{"compound": "bare Ru(0001) versus amorphous SiO2 with 4.1 OH per nm²", "system": "initial uptake of (cyclopentadienyl)tris(dimethylamido)hafnium after the inhibitor butanal (100 Pa; a full layer wherever it stays), precursor at 10 Pa", "method": "transition-state theory on rev-vdW-DF2//r2SCAN+rVV10 (no better than guessing on published processes)", "remark": "this method missed its lab check on sticking probabilities; first steps on ideal surfaces, not a film's selectivity; one patch of a glass that a learned potential made; the slab has a lower form; this approach missed its lab check on selectivity; uptake on Ru(0001) may be too high", "log10 of the uptake rate on Ru(0001) over that on SiO2 (150 °C)": -16.3, "log10 of the uptake rate on Ru(0001) over that on SiO2 (250 °C)": -15.3, "log10 of the uptake rate on Ru(0001) over that on SiO2 (350 °C)": -14.5}